First-principles data

Sr2ZrTiO6 [I4/m] (-2.25% uniaxial strain along [110]) was studied in DFT-PBEsol (remark: doubtful), where its hole effective mass m_h* harmonically averaged over directions equals 2.223 mₑ.
B2AlAsSb2 [P3m1] was studied in PBE+D3(BJ), where its hole effective mass m_h* harmonically averaged over directions equals 0.234 mₑ.
SnGeN2 [Ima2] (-1% biaxial strain in the (001) plane) was studied in PBE+D3, where its hole effective mass m_h* harmonically averaged over directions equals 0.609 mₑ.
zirconium titanate [P21/m] (at 15 GPa) was studied in DFT-PBE (remark: doubtful), where its hole effective mass m_h* harmonically averaged over directions equals 1.177 mₑ.
Within DFT (LDA), W2SSe3 [Pmn21] (-0.75% biaxial strain in the (001) plane) is found to have a hole effective mass m_h* harmonically averaged over directions of 0.825 mₑ.
Within rSCAN, YSc2N3 [P-3m1] is found to have a hole effective mass m_h* harmonically averaged over directions of 0.360 mₑ.
Within vdW-DF-cx, W4S5Te3 [Pm] is found to have a hole effective mass m_h* harmonically averaged over directions of 0.774 mₑ.
Within r²SCAN+D3(BJ), Mo4SSe7 [Pm] (+2% uniaxial strain along [100]) is found to have a hole effective mass m_h* harmonically averaged over directions of 0.852 mₑ, a strain energy of 4.298 meV/atom and a uniaxial stress σ (positive in tension) of 3.374 GPa.
Within revTPSS, Ba2ScNbO6 [P4/mmm] (+2% uniaxial strain along [110]) (remark: doubtful) is found to have a hole effective mass m_h* harmonically averaged over directions of 1.590 mₑ.
cubic strontium titanium oxide (+2% biaxial strain in the (001) plane) was studied in DFT-PBEsol (remark: doubtful), where its hole effective mass m_h* harmonically averaged over directions equals 1.169 mₑ.
GeSi3O8 [C2/m] was studied in DFT-PBE, where its hole effective mass m_h* harmonically averaged over directions equals 1.346 mₑ.
cubic perovskite thallium manganese trifluoride was studied in PBEsol+U (remark: doubtful), where its hole effective mass m_h* harmonically averaged over directions equals 3.425 mₑ.
CuGaSiO4 [Cc] (-1% biaxial strain in the (001) plane) was studied in r²SCAN+D4 (remark: doubtful), where its hole effective mass m_h* harmonically averaged over directions equals 7.892 mₑ.
Within DFT-PBE, a sheet of germanium monoselenide (on the lattice of GeS) is found to have a hole effective mass m_h* harmonically averaged over directions of 0.182 mₑ.
Sr2SnTiO6 [Fm-3m] (at 10 GPa) was studied in DFT-PBEsol, where its hole effective mass m_h* harmonically averaged over directions equals 1.032 mₑ.
Within rVV10, GaAl2B3N6 [P-6m2] is found to have a hole effective mass m_h* harmonically averaged over directions of 0.535 mₑ.